Calculated properties

compound & symmetry & case & functional & remark & result \\
\hline
single bismuth adatom on bare WC(0001) ending in W & - & before reaction with the surface & PBEsol & the same calculation in r2SCAN+rVV10 missed its lab check & adatom binding energy Eb, free-atom reference (positive = bound) 4.43 eV \\
rock-salt tantalum carbide & Fm-3m, #225 & Ta-site W (WTa) & r2SCAN & not checked against measurements & biaxial strain coefficient of the formation energy, (001) plane, tensile strain positive 53 meV/%; strain coefficient of the formation energy for uniaxial stress along [100], tension positive 23 meV/% \\
HfOF2 in the amorphous phase & - & reaction Hf(PMe3)* + PMe3(g) → Hf(PMe3)2* at a top Hf atom (originally bonded to 6 F), periodic surface cell, 1.39 nm² in area & ωB97M-V//r²SCAN+rVV10 & not checked against measurements; a state may be metastable; one site of one small amorphous model & reaction energy of the ligand's uptake -1.18 eV \\
a-InZnO (In:Zn = 1:1) & - & O atom (bonded to 2 In and 2 Zn; 2.86 Å from the defect) at interstitial H (charge -1; as a hydroxyl; nearest metals Zn at 2.4 Å, Zn at 2.5 Å, Zn at 2.8 Å, Zn at 2.8 Å and Zn at 2.8 Å) & LAK on r²SCAN geometries & such values missed their lab check; a learned potential made the glass; it may ionize in a larger cell; metals trap two of the electrons, and in HSE06 such forms are almost never as stable as charge +1 & ¹⁷O C_Q -1.07 MHz \\
copper & Fm-3m, #225 & Au solute atom at the (111) surface, gold coverage of one atom per 7.6 Å of step, on unreconstructed vicinal (332) with terraces of width 11.7 Å and close-packed B steps exposing triangular microfacets & PBEsol & the same calculation in r2SCAN+rVV10 missed its lab check; the binding is too near zero to tell its sign & terrace-to-step segregation energy (lowest-energy site on each, positive for enrichment at steps) 0.03 eV; shift in step-edge energy per unit length for terrace-to-step transfer of gold -4 meV/Å; log10 of the step-to-terrace site occupancy ratio (most stable site of each, dilute Boltzmann estimate at 25 °C) 0.6; log10 of the step-to-terrace site occupancy ratio (most stable site of each, dilute Boltzmann estimate at 200 °C) 0.4; log10 of the step-to-terrace site occupancy ratio (most stable site of each, dilute Boltzmann estimate at 400 °C) 0.2 \\
elementary step cyclo[CCCH2CH2CCH(O)CH2CH2]* → cyclo[CCCH2CH2CH(O)CCH2CH]* + H* on the Ir(100) surface & - & - & harmonic transition-state theory on r²SCAN+rVV10//rev-vdW-DF2 & the same calculation in rev-vdW-DF2 missed its lab check on barriers & 200 °C forward rate constant, log10(k/s⁻¹) 7.9; 300 °C forward rate constant, log10(k/s⁻¹) 8.8; 400 °C forward rate constant, log10(k/s⁻¹) 9.5; log10(k_rev/s⁻¹) at 300 °C, per site at unit coverages 4.7 \\
tungsten trioxide & P2_1/c, #14 & W-site Ir (IrW) & HSE06 & a charge may not be stable; a further charge may be stable & maximum stable charge state 3 e \\
gaseous GeBrI & - & name: bromoiodogermylene & G0W0@ωB97X-D3(BJ)//ωB97X-D3(BJ) & - & ionization energy of occupied level 1, counted from the highest, degenerate levels grouped 9.5 eV; ionization energy of occupied level 2, counted from the highest, degenerate levels grouped 9.8 eV; ionization energy of occupied level 3, counted from the highest, degenerate levels grouped 10.1 eV; ionization energy of occupied level 4, counted from the highest, degenerate levels grouped 11.3 eV; ionization energy of occupied level 5, counted from the highest, degenerate levels grouped 11.5 eV; ionization energy of occupied level 6, counted from the highest, degenerate levels grouped 12.1 eV \\
amorphous SiO2 surface with 4.1 OH groups per nm² & - & band of the rock of CH2 bonded to C and N (mixed with the rock of CH3 bonded to C; one mode per cell) at the reacting site after the step O-H* + (O)2Hf(NEtMe)2* → (O)3Hf(NEtMe)* + HNEtMe (earlier: Hf(NEtMe)4 binds at O-H and loses NEtMe as HNEtMe, then the grafted group loses NEtMe as HNEtMe to another O-H), computational cell 1.5 nm² in area & rev-vdW-DF2 & not checked against measurements; one small patch, and a learned potential made the glass; the product may have lower forms & integrated IR absorption intensity per cell, polarised along the surface normal 4.4 km/mol \\
shorted metal-ferroelectric-metal structure of Pca2_1 HfO2(001) with Hf-terminated HfN(111) as top and bottom electrodes & - & NaCl-type HfN strained onto a film of 8 cation planes, sharp-interface monodomain model, polarization relative to the cubic CaF₂-type structure & PBEsol with a finer k-mesh on r²SCAN+rVV10 geometries & the same calculation in HSE06 missed its lab check; the electrode is strained by up to 5.8% & n-type Schottky barrier with polarisation pointing away from the interface 0.92 eV; electron barrier height for polarization directed toward the interface 1.62 eV; p-type Schottky barrier with polarisation pointing away from the interface 3.50 eV; p-type SBH (polarization into the interface) 2.80 eV \\
O-site N with added F close to the a-HfO2/a-In2O3 interface & - & d_int = 2.3 Å (in a-In2O3, from interface #1) & r2SCAN & one site in one model; includes a wider rearrangement of the stack; not checked against measurements & Eb(F) at constant q = +4 (vs. free F atom, Eb > 0 means bound) 5.08 eV; Eb(F) at constant q = +3 (vs. free F atom, Eb > 0 means bound) 5.62 eV; binding energy with respect to atomic F (positive = exothermic binding) at EF = EV + Eg/2 of amorphous In2O3 4.65 eV; energy gain on capture of a free F atom (positive if bound), Fermi level at the a-In2O3 conduction band minimum 5.17 eV \\
amorphous In-Ga oxide (In:Ga = 2:1) & - & O atom (neighbours In at 2.10 Å (which has 6 O), In at 2.18 Å (6 O), In at 2.20 Å (4 O), In at 2.22 Å (6 O); 2.53 Å from the defect) at interstitial H (charge -1; as H on metal; nearest metals In at 1.8 Å, In at 2.3 Å, Ga at 2.5 Å, In at 3.2 Å and Ga at 3.5 Å) & LAK on r²SCAN geometries & such values missed their lab check; a learned potential made the glass; usually not the lowest form at this charge & ¹⁷O C_Q -1.59 MHz; electric-field-gradient (EFG) asymmetry η 0.52 \\
MgF2(110) & - & reaction Mg(SCH3)* + F* → Mg vacancy + MgF(SCH3)(g) at a top Mg atom (originally bonded to 5 F), 1.58 nm² cell & RPBE//r²SCAN+rVV10 & not checked against measurements & desorption energy of the etching product 3.47 eV \\
H interstitial near the SiO2–Si(111) interface & - & 0.1 Å inside a-SiO2 from interface 1, Si coordination number 2 (q = +1) and 1 (q = -1) & HSE06 & one site in one model & integrated spin density in charge state 0 1 μB; H–Si bond length, the shortest bond of the H atom, in charge state 0 1.490 Å; IAO atomic charge of H for the defect in charge state 0 -0.10 e; largest Hirshfeld-projected spin on any one atom, an Si atom, charge state 0 0.44 μB \\
m-hafnium oxide & - & Hf-site Si next to the Cu interstitial (Si_Hf–Cu_i), charge +2, spin 1/2, about C1 symmetry, nucleus: O with 1 Cu at 1.92 Å and 3 Hf at 2.13 to 2.17 Å, 1.92 Å from the atom with the most spin & HSE06 & - & l = 1 component of the spin population in the atom's PAW sphere 0.060 electrons \\
amorphous Al2O3 on amorphous SiO2 & - & O atom (bonded to 2 Si at 1.62 to 1.63 Å with an angle of 136°; 4.8 Å from the defect's centre; 2.6 Å into the amorphous SiO2 from the interface) at an O vacancy (charge 0; 4.8 Å into the amorphous SiO2 from the interface) in a stack & r²SCAN ΔSCF on HSE06 geometries & atoms' shifts narrowly missed their lab check; one small model of the interface; includes this model's interface dipole & O 1s CLS vs. mean BE inside defect-free a-Al2O3 0.69 eV \\